| formula | space group | system | method | remark | result |
|---|---|---|---|---|---|
| Ca$_{8}$Ge$_{11}$O$_{32}$Os | C2/m, No. 12 | - | r²SCAN | - | bulk modulus 147 GPa |
| GdHf6NbO16 | P1 | - | r²SCAN | - | bulk modulus 169 GPa |
| ordered CsBa$_{0.5}$Sr$_{0.5}$Br$_{3}$ | P2$_{1}$/c, No. 14 | - | PBEsol, at the ground state's structure | - | estimated depth of Ce³⁺'s 5d level below the conduction band 1.49 eV |
| Ge$_{6}$Ni$_{23}$Se$_{4}$ | C222, No. 21 | - | r2SCAN+rVV10 | - | volume 12.3 Å³/atom |
| L12 PbPt$_{3}$ | - | (211) surface plane | r²SCAN | - | surface energy 1.21 J/m2 |
| Cu$_{4}$La$_{4}$O$_{4}$S$_{3}$Se | P4mm, No. 99 | - | the study of doping limits (r2SCAN, against HSE06's band edges) | - | n-type doping limit below the conduction-band bottom 1.96 eV; p-type doping limit above the valence-band top -0.43 eV |
| Hg3V2O6 | P-1 | (10-2) surface | r2SCAN+rVV10 | - | surface energy 0.52 J/m2 |
| Cu$_{3}$Ni$_{5}$W | Pmmn, No. 59 | (001) surface plane | r²SCAN | - | adsorption energy of whole H2O in r2SCAN -0.56 eV |
| Cu$_{2}$FeNiS$_{4}$ | P$\bar{4}$2m, No. 111 | - | r²SCAN | - | density 4.40 g/cm³; energy above competing phases 20 meV/atom; cohesive energy 4.06 eV/atom |
| TaBO$_{4}$ (tantalum borate) | I4$_{1}$/amd, No. 141 | - | r²SCAN | - | energy above competing phases -68 meV/atom |
| Ge$_{2}$Mo$_{3}$Si$_{4}$ | Fmmm, No. 69 | - | r²SCAN | - | bulk modulus 204 GPa |
| GeSeTi | P4/nmm, No. 129 | - | r2SCAN+rVV10 | - | mean surface energy of the equilibrium shape 0.83 J/m²; share of the equilibrium shape on its main form of face 47 %; flatness of the equilibrium shape 2.11; elongation of the equilibrium shape 1; sphericity of the equilibrium shape 0.83; formation energy of a 5 nm particle -0.773 eV per atom |
| CsS$_{4}$Ta$_{3}$Te$_{2}$ | Amm2, No. 38 | - | r²SCAN | - | density 6.16 g/cm³; energy above competing phases 6 meV/atom; cohesive energy 5.21 eV/atom; states at Fermi level 0.48 per eV per atom |
| B$_{3}$CSc$_{2}$ | Imm2, No. 44 | - | r²SCAN | - | net magnetic moment 0.00 μB/atom |
| CMgN$_{3}$ScTi$_{2}$ | R3m, No. 160 | - | r²SCAN | - | density 4.41 g/cm³; energy above competing phases 110 meV/atom; cohesive energy 6.11 eV/atom; states at Fermi level 0.11 per eV per atom |
| ordered Hf$_{0.875}$Zr$_{0.125}$O$_{2}$ | P1, No. 1 | - | r²SCAN | - | shear modulus 117 GPa; Young's modulus 298 GPa |
| Ge$_{15}$Mg$_{20}$Sr$_{4}$ | P4/m, No. 83 | - | r²SCAN | - | volume 23.1 Å³/atom |
| BiPt$_{3}$Sb$_{2}$ | Cmcm, No. 63 | (130) surface plane | PBEsol | - | work function 4.41 eV |
| CdIn$_{2}$SSe$_{3}$ | R$\bar{3}$m, No. 166 | - | HSE06 | - | theoretical band gap 1.29 eV |
| As$_{2}$MnRbZn | P4$_{2}$/mmc, No. 131 | - | r²SCAN | - | net magnetic moment 0.80 μB/atom |
| BeNi$_{2}$V | P6$_{3}$/mmc, No. 194 | (21$\bar{3}$0) surface plane, spin polarization neglected | PBEsol | - | surface energy 2.68 J/m2 |
| tetragonal scheelite bismuth vanadate | - | (101) surface plane | r2SCAN+U | - | ionization energy 6.30 eV |
| PbAl2O4 | Ama2 | - | r²SCAN | - | bulk modulus 74 GPa |
| B$_{2}$O$_{4}$Sn | R$\bar{3}$, No. 148 | - | r²SCAN | - | formation energy -2.15 eV/atom |
| La4Bi2MgO4 | Cmce | - | HSE06 | - | theoretical least direct gap 0.84 eV |
| gadolinium gallium garnet (Gd$_{3}$Ga$_{5}$O$_{12}$) | - | - | a learned potential, on slabs that it relaxed and DFT didn't | - | mean surface energy of the equilibrium shape, from slabs that a learned potential relaxed and DFT didn't 1.85 J/m²; share of the equilibrium shape on its main form of face, from slabs that a learned potential relaxed and DFT didn't 72 %; flatness of the equilibrium shape, from slabs that a learned potential relaxed and DFT didn't 1; elongation of the equilibrium shape, from slabs that a learned potential relaxed and DFT didn't 1; sphericity of the equilibrium shape, from slabs that a learned potential relaxed and DFT didn't 0.96 |
| BaNi2P4 | Immm | (110) surface, no spin | r²SCAN | - | work function 2.61 eV |
| Ga$_{3}$Ni$_{2}$Pt | P2$_{1}$2$_{1}$2$_{1}$, No. 19 | (001) surface plane, spin polarization neglected | r²SCAN | - | surface energy 1.35 J/m2 |
| O$_{14}$PbRu$_{4}$Tl$_{3}$ | R$\bar{3}$m, No. 166 | - | r²SCAN | the magnetic order is undecided | largest atomic moment 1.21 μB; magnetisation 0.00 T; size of the spin polarisation at Fermi level 0.00 % |
| BBe$_{6}$N$_{4}$O$_{4}$P | Pnma, No. 62 | - | HSE06 | - | theoretical band gap 6.80 eV |
| F$_{6}$Li$_{2}$V | R$\bar{3}$, No. 148 | - | HSE06 | - | theoretical band gap 3.38 eV |
| La$_{2}$Si | P$\bar{6}$2m, No. 189 | (10$\bar{1}$0) surface plane | r²SCAN | - | surface energy 0.75 J/m2 |